DFT results

rVV10 run on C9H9NO2 (P-1), under biaxial strain of +1.2% in the (001) plane finished: conduction-band effective mass = 1.45 mₑ
r²SCAN+rVV10 run on Al2 Ru3 Si1 (Cmmm), under biaxial strain of +3% in the (100) plane finished: density of states within about 0.2 eV of the Fermi energy = 0.579 states/eV per atom
SevenNet-0 (machine-learned potential) run on IrNi3 (C2/m) (remark: without LO-TO splitting) finished: highest phonon wavenumber at q = 0 (without LO–TO splitting) = 266 cm⁻¹
r2SCAN meta-GGA run on Br1 Mg1 Sb1 Te2 (C2/m), with the lattice vectors of MgSbTe2I finished: θ_D from the mean sound velocity = 153.0 K
r2SCAN meta-GGA run on As1 Cu1 F1 Sr1 (P4/nmm) finished: average volume per atom = 18.1 Å³/atom
DFT (PBEsol) run on La1 Mn1 N1 P1 (P4/nmm), without spin polarization finished: density of states within about 0.4 eV of the Fermi energy = 0.630 states/eV per atom, energy difference ΔE with respect to the ferromagnetically initialised state = 32.53 meV per Mn atom
DFT (PBEsol) run on Fe2 Ni9 Pt1 (Cmmm), uniaxially strained by +3% along [001] finished: density of states within about 0.4 eV of the Fermi energy = 1.114 states/eV per atom, spin polarization P close to the Fermi level = -50.69 %, maximum local spin moment = 2.832 μB, elastic strain energy = 4.997 meV/atom, axial stress under uniaxial loading (tensile positive) = 5.011 GPa
BEEF-vdW run on Mg2AgAlTe4 (I-42m), -1% biaxial strain in the (100) plane finished: average volume per atom = 33.3 Å³/atom